## a free-standing (111) film of 5 cation layers cut from polar orthorhombic (Pca21) Hf0.5Zr0.5O2, polar axis c, Hf and Zr in alternate planes, with 1 × (OH⁻ added on the positive face and H⁺ added on the negative face) per 45 Å² cell
r2SCAN+rVV10 results
remark: not checked against measurements
eff. coordination no., cation layer 1 from the positive-polarization side: 6.0
eff. coordination no., cation layer 2 from the positive-polarization side: 6.7
eff. coordination no., cation layer 3 from the positive-polarization side: 6.8
eff. coordination no., cation layer 4 from the positive-polarization side: 6.8
eff. coordination no., cation layer 5 from the positive-polarization side: 5.9

## interstitial N at the coincidence interface of Al3Sc(111) with N-terminated WC-type TaN(0001), area per solute 0.87 nm², supercell with 1:4 surface cells, rotation angle 0°, in-plane strains in TaN of -1.6% and -1.6%
RPBE results
remark: the same calculation in r2SCAN missed its lab check; an idealized interface, with no sites tried inside the TaN; the conductor would break within itself first; the fracture surfaces are metastable
free-surface minus interface segregation energy per solute atom (Rice-Wang, negative = embrittling), with the solute on the TaN fracture surface: 0.95 eV